* alpha-aluminium oxide, O self-interstitial complexed with the O self-interstitial, q = +2, point group C1: DFT-r2SCAN minimum O-O bond distance at the defect site 1.341 angstrom, 2nd-shortest O-O bond length at the defect 1.378 angstrom, net μ<sub>spin</sub> 2 μB
* amorphous Si<sub>3</sub>N<sub>4</sub> slab with 4.3 F/nm² and 4.3 NH/nm² on its surface, O atom (in O2; bonded to O, and to N of the surface) of reacted O2 (split into O (on N) and O (on Si)), surface concentration Γ = 0.86 nm⁻²: r2SCAN+rVV10 (remark: one small patch, and a learned potential made the glass; the surface is metastable, as it has a lower form; other products may be lower) O-O bond distance 1.59 angstrom, O–N(surf) bond length 1.33 angstrom, height above the topmost non-hydrogen atom of the adsorbate-free surface 0.0 angstrom